Task: estimate the r2SCAN meta-GGA result for Ta$_{2}$TiSi$_{2}$C$_{5}$ (space group P3m1) (at 10 GPa).
Answer: ΔV/V$_{0}$ -4.434 %

Task: estimate the r2SCAN meta-GGA result for Ca2IrNi3P4 (space group P-4m2) (at 8 GPa).
Answer: ΔV/V$_{0}$ -5.071 %

Q: What does r2SCAN+rVV10 give for MoReTe4 (space group P-6m2) (at 6 GPa)?
A: The ΔV/V$_{0}$ is -11.40 %.

Q: What does r2SCAN+D3(BJ) give for oxammite (C$_{2}$H$_{10}$N$_{2}$O$_{5}$) (at 4 GPa)?
A: The ΔV/V$_{0}$ is -11.00 %.

Q: What does HSE06 hybrid DFT give for ZnS (zinc sulfide) (space group P3m1) (at 6 GPa)?
A: The ΔV/V$_{0}$ is -6.669 %.

Task: estimate the r2SCAN meta-GGA result for MgAuP (space group P6$_{3}$/mmc) (at 8 GPa).
Answer: ΔV/V$_{0}$ -8.223 %

Q: What does DFT (PBEsol) give for MnNi2In3 (space group P4/mmm) (at 1.5 GPa)?
A: The ΔV/V$_{0}$ is -1.237 %.

Q: What does DFT (PBEsol) give for BaYMn$_{4}$P$_{4}$ (space group P4/mmm) (at 3 GPa)?
A: The ΔV/V$_{0}$ is -2.499 %.

Task: estimate the HSE06+D3 result for C$_{3}$H$_{12}$GaN (space group R3m) (at 2 GPa).
Answer: ΔV/V$_{0}$ -13.08 %

Q: What does HSE06 hybrid DFT give for YbFCl (space group P4/nmm) (at 6 GPa) (remark: doubtful: two programs disagree under PBEsol)?
A: The ΔV/V$_{0}$ is -7.906 %.

Task: estimate the DFT (PBEsol) result for Nd$_{2}$FeCoO$_{6}$ (space group P4/mmm) (at 10 GPa).
Answer: ΔV/V$_{0}$ -4.777 %

Task: estimate the DFT (PBEsol) result for TaNb$_{2}$MoCo$_{8}$ (space group P3m1) (at 2.5 GPa).
Answer: ΔV/V$_{0}$ -0.920 %